DFT results

According to HSE06 ΔSCF on r2SCAN+rVV10 geometries, a surface Zr atom (bonded to 6 O, and to I of the adsorbate; 1.4 Å below the adsorbate-free surface's top heavy atom; one of 4 alike) beside intact adsorbed HfI4 on bare monoclinic ZrO2(-111) (coverage 0.75 per nm²) (remark: its lab check passed, but had no case like this; less sure for a transition metal in a compound) has an EB(Zr 3d5/2) − EB(substrate Zr 3d5/2) of -0.20 eV.